r2SCAN+rVV10 predicts that a C atom (in C10H9Ni; bonded to H and 2 C, and to 3 Mo of the surface) of reacted NiCp2 (split into C10H9Ni (on Mo) and H (on Mo)) on clean (110) surface of molybdenum (coverage 0.89 per nm²) (remark: other products may be lower) has a bond length C-H of 1.12 Å, a shortest bond length C-C of 1.46 Å, a longest bond length C-C of 1.51 Å, a shortest bond length C-Mo (to the surface) of 2.38 Å, a longest bond length C-Mo (to the surface) of 2.59 Å and a height above the adsorbate-free surface's top heavy atom of 1.8 Å. r2SCAN+rVV10 gives a C atom (bonded to H and 2 C; one of 3 alike) of intact adsorbed pyridine on a-Si3N4 terminated by F (4.3 nm⁻²) and NH (4.3 nm⁻²) (coverage 0.86 per nm²) (remark: one small patch, and a learned potential made the glass; the surface is metastable, as it has a lower form) a bond length C-H of 1.08 Å, a bond length C-C of 1.39 Å and a height above the adsorbate-free surface's top heavy atom of 2.2 Å. r2SCAN+rVV10 gives a C atom (in C2H3O2; bonded to 3 H and C) of the adsorbed product of the step OH* + AcOH → OAc* + H2O on hydroxylated wurtzite ZnO(0001), with 5.6 bridging OH per nm² (coverage 0.92 per nm²) (remark: the slab has an unscreened polarization field; the product may have lower forms) a bond length C-H of 1.09 Å, a bond length C-C of 1.51 Å and a height above the adsorbate-free surface's top heavy atom of 2.7 Å. r2SCAN+rVV10 predicts that a C atom (bonded to H and 2 O) of intact adsorbed HCOOH on hydroxylated m-HfO2(-111) termination (per nm²: 2.3 terminal OH, 2.3 μ-OH, 2.3 H2O) (coverage 0.76 per nm²) (remark: at best metastable, as a reacted form is lower) has a bond length C-H of 1.10 Å, a shortest bond length C-O of 1.25 Å, a longest bond length C-O of 1.27 Å and a height above the adsorbate-free surface's top heavy atom of 1.0 Å. RPBE at r2SCAN's lattice gives a defect pair of a substitutional carbon impurity at the nitrogen site and hydrogen in an interstitial position (C(N)–H(i)) in wurtzite aluminum nitride in P6_3mc (charge +1, Cs symmetry) a bond length C-H (at the defect) of 1.109 Å. r2SCAN+rVV10 gives a C atom (in C4H10N; bonded to 3 H and C; one of 3 alike) of the adsorbed product of the step SiH2(NHtBu)2 → SiH2(NHtBu)* + NHtBu* on clean (100) surface of TiN (coverage 0.86 per nm²) (remark: the program warned about the relaxation's electronic state; the product may have lower forms) a bond length C-H of 1.09 Å, a bond length C-C of 1.54 Å and a height above the adsorbate-free surface's top heavy atom of 3.8 Å. r2SCAN+rVV10 predicts that a C atom (in C6H17HfN2O; bonded to 3 H and C; one of 2 alike) of the adsorbed product of the step O-Hf(NEtMe)3* + H2O → O-Hf(NEtMe)2(OH)* + HNEtMe (earlier: Hf(NEtMe)4 binds at O-H and loses NEtMe as HNEtMe) on hydroxylated (001) surface of monoclinic ZrO2 with 7.5 bridging OH groups per nm² (coverage 0.93 per nm²) (remark: the product may have lower forms) has a bond length C-H of 1.09 Å, a bond length C-C of 1.53 Å and a height above the adsorbate-free surface's top heavy atom of 2.6 Å. r2SCAN+rVV10 gives a C atom (in a molecule with no bond to the surface; bonded to 3 H and C; one of 3 alike) of intact adsorbed (3-aminopropyl)triethoxysilane on hydroxylated α-Al2O3(0001) (15.3 bridging OH/nm²) (coverage 0.73 per nm²) a bond length C-H of 1.09 Å, a bond length C-C of 1.51 Å and a height above the adsorbate-free surface's top heavy atom of 3.4 Å.